Calculated properties

amorphous 5:1:3 indium-gallium-zinc oxide, O atom (bonded to 3 In; 3.56 Å from the defect) at an O vacancy holding one H (charge -1; as H on metal; the missing O was bonded to 2 In and 2 Zn; nearest metals In at 1.7 Å, In at 2.0 Å, Zn at 2.3 Å, Zn at 2.9 Å and Ga at 3.6 Å)
functional: LAK on r2SCAN geometries
remark: such values missed their lab check; a learned potential made the glass; it may ionize in a larger cell; metals trap two of the electrons, and in HSE06 such forms are almost never as stable as charge +1
oxygen-17 quadrupolar coupling C_Q: 3.97 MHz

the gas-phase dissociation V(O)Et3⁻ → V(O)Et2⁻ (rearranged) + C2H5
functional: ωB97M-V//ωB97X-D3(BJ)
remark: not checked against measurements
energy change on dissociation at 0 K: 2.27 eV

ZnO (P63mc) with P on 1.39% of the Zn sites (5.9×10²⁰ cm⁻³), periodic array of neutral dopants, at the undoped r2SCAN lattice, site symmetry 3m, no spin-orbit coupling
functional: TASK on r2SCAN geometries
remark: not checked against measurements
carrier group velocity at the Fermi surface divided by that of the pristine host band, corrected for the array's zone folding: 0.99
unfolded-band spectral weight at k_F: 94 %
P contribution to the band at the Fermi level: 0.4 %
projected weight of the undoped band on the atom to be replaced, at the Fermi surface: 0.6 %

stepped Pt(100) surface with a single Cr adatom at a close-packed step
functional: transition-state theory on RPBE with r2SCAN+rVV10's prefactor
remark: the same calculation in r2SCAN+rVV10 missed its lab check on barriers
hopping rate per path for step descent at 25 °C: 0.00062 s⁻¹
hopping rate per path for step descent at 100 °C: 0.95 s⁻¹
hopping rate per path for step descent at 250 °C: 4100 s⁻¹
hopping rate per path for step descent at 400 °C: 420000 s⁻¹

Nb(CH3)(ads) → Nb(ads) + CH3(ads) on NbSi2(10-12), Si termination, Si precoverage 9.8 nm⁻², slab cell with a surface area of 1.53 nm²
functional: RPBE//rev-vdW-DF2
remark: the surface itself rearranges; the clean surface's value is doubtful
transition-state energy relative to that on the clean surface, both referenced to the gas phase: -0.62 eV

amorphous Ga-Zn oxide (Ga:Zn = 5:1), O atom (bonded to 2 Ga and 1 Zn; 3.92 Å from the defect) at interstitial H (charge -1; as H on metal; nearest metals Ga at 1.7 Å, Ga at 1.9 Å, Ga at 2.7 Å, Ga at 3.3 Å and Ga at 3.4 Å)
functional: r2SCAN
remark: such values missed their lab check; a learned potential made the glass; usually not the lowest form at this charge
oxygen-17 quadrupolar coupling C_Q: 5.74 MHz
asymmetry η_Q of the quadrupole coupling tensor: 0.23

2H-aluminum nitride, Mg(Al)–Si(Al) center, charge +1, spin 1/2, about C1 symmetry, nucleus: Si with 4 N at 1.74 to 1.79 Å, part of the defect, 3.78 Å from the atom with the most spin
functional: PBEsol on HSE06 geometries
remark: the isotropic part lacks core polarization
A_iso(²⁹Si): 1.03 MHz
²⁹Si anisotropic HFCC A_aniso (A∥ = A_iso + 2A_aniso): -0.15 MHz

P adatom on W(100)
functional: RPBE
remark: the same calculation in r2SCAN+rVV10 missed its lab check on barriers
minimum activation energy for surface diffusion by hopping: 1.672 eV
second-lowest directional hopping barrier for surface diffusion: 1.672 eV

zircon-type ZrSiO4, La(Zr)–H(i) center, lowest-energy configuration for each charge state
functional: HSE06
remark: the pair may not be bound; not checked against measurements
charge-state -2 relaxation volume, Fermi level pinned to the valence band edge: 20.7 Å^3
relaxation volume at charge -2, Fermi level at the bottom of the conduction band: 11.9 Å^3
slope of defect formation energy vs. (001) biaxial tensile strain, charge state -2, Fermi level at VBM: -344 meV/%
strain derivative of the defect formation energy for uniaxial stress along [100] (tensile strain positive), charge state -2, E_F at the VBM, minimum over defect orientations: -179 meV/%
max. dE_f/dε over orientations (uniaxial stress ∥ [100], tensile ε > 0, q = -2, E_F = E_VBM): -150 meV/%

amorphous 3:1:1 indium-gallium-zinc oxide, O atom (bonded to 1 In, 1 Ga and 1 Zn; 3.37 Å from the defect) at interstitial H (charge -1; as a hydroxyl; nearest metals Zn at 2.3 Å, In at 2.4 Å, In at 2.5 Å, In at 3.0 Å and In at 3.2 Å)
functional: r2SCAN
remark: such values missed their lab check; a learned potential made the glass; it may ionize in a larger cell; metals trap two of the electrons, and in HSE06 such forms are almost never as stable as charge +1
oxygen-17 quadrupolar coupling C_Q: 5.78 MHz
asymmetry η_Q of the quadrupole coupling tensor: 0.26

amorphous SiO2 with 1.4 free OH per nm², reaction Si(CH3COO)4* + 4 H* (on O) → Si vacancy holding 4 H + Si(CH3COO)4(g) at a top Si atom (originally bonded to 4 O), 1.45 nm² cell
functional: rev-vdW-DF2//r2SCAN+rVV10
remark: not checked against measurements; a state may be metastable; another Si also takes a fifth neighbour, which the equation doesn't show; one patch of a glass that a learned potential made; the site is in a strained three-membered ring; the surface is metastable, as it has a lower form
E_des of the etch product: 2.13 eV

Al3Cu2 in P-3m1, no. 164, free-standing 1.16 nm diameter [2-1-10] nanowire, Al18Cu12 per period, 30 atoms in total
functional: PBEsol on rescaled r2SCAN geometries
remark: functionals differ widely on its moments
density of states at the Fermi level: 0.439 states/(eV atom)

an O vacancy holding two H in amorphous In-Zn oxide (In:Zn = 1:2), mean over sites
functional: HSE06 (relaxed in HSE06) + transition-state theory with r2SCAN prefactors
remark: a learned potential made the glass; not checked against measurements
log₁₀ Γ (Γ in s⁻¹), minimum-barrier H hop between metal sites, charge 0, T = 100 °C: 4.3
log₁₀ Γ (Γ in s⁻¹), minimum-barrier H hop between metal sites, charge 0, T = 250 °C: 6.8
log₁₀ Γ (Γ in s⁻¹), minimum-barrier H hop between metal sites, charge 0, T = 400 °C: 8.3

bare rutile TiO2(110), reaction H2 → H* + H* (dissociative adsorption), in-plane supercell area 1.15 nm²
functional: ωB97M-V//r2SCAN+rVV10
remark: not checked against measurements; a product with both H on O may be much lower; sensitive to the slab's thickness
ΔE_rxn from the separated reactants to the product: 0.02 eV

O/NiAl(100) with Al termination, O present as an atomic layer, 4.5 O/nm²
functional: r2SCAN+rVV10 on rescaled rev-vdW-DF2 geometries
remark: the same calculation in rev-vdW-DF2 missed its lab check on pure metals; the clean slab may be magnetic; the layer reconstructs the surface, and other reconstructions may be lower
per-O average adsorption energy relative to gaseous H2O minus gaseous H2, negative if exothermic: -1.85 eV

CH3OH adsorbed on the (211) face of iridium with an existing adlayer of 1.6 acac/nm², 1.82 nm² cell, acac: acetylacetonate
functional: r2SCAN+rVV10//rev-vdW-DF2
remark: the same calculation in rev-vdW-DF2 missed its lab check on clean surfaces; the layer has a lower arrangement that the search missed; the search may have missed a lower arrangement of the layer; the clean surface's cell may differ in width
E_ads − E_ads(clean surface), positive if weaker: -0.18 eV